BLYP gives a neutral interstitial N atom in C15 TaV2 (space group Fd-3m, cubic) (24-atom host supercell) (remark: doubtful) a density of states within about 0.4 eV of the Fermi energy of 0.779 states/eV per atom.

DFT-PBE predicts that a P-for-Si substitution in Ta2Si (space group Fm-3m, cubic) (on 1 of 8 sublattice sites) has a density of states within about 0.4 eV of the Fermi energy of 0.688 states/eV per atom.

RPBE predicts that CrMoB4 (space group Immm, orthorhombic) has a density of states within about 0.4 eV of the Fermi energy of 0.502 states/eV per atom, a spin polarisation near the Fermi level of 28.23 % and a maximum site-projected spin moment of 1.650 μ_B.

DFT-r2SCAN predicts that a Li-for-Ca substitution in Ca2NiH4 (space group Cmmm, orthorhombic) (on 1 of 8 sublattice sites) has a density of states within about 0.4 eV of the Fermi energy of 0.266 states/eV per atom.

DFT-PBE gives S substituting for N (next to 3 Al and 1 Ga) in GaAl3N2As2 (space group R3m) (1 in 8) a density of states within about 0.4 eV of the Fermi energy of 0.134 states/eV per atom.

PBE+D2 predicts that a Te-for-I substitution (site 2 of 2) in Ru2Br3I3 (space group Amm2, orthorhombic) (with 16.7% tellurium) has a density of states within about 0.4 eV of the Fermi energy of 0.676 states/eV per atom.

r2SCAN+D3(BJ)-ATM gives Bi substituting for Si (site 4 of 4) in Ti3IrSi4 (space group Pm) (6.25% Bi) a density of states within about 0.4 eV of the Fermi energy of 0.523 states/eV per atom.

DFT-PBEsol predicts that Ti2CN (space group P-3m1) has a density of states within about 0.4 eV of the Fermi energy of 0.281 states/eV per atom.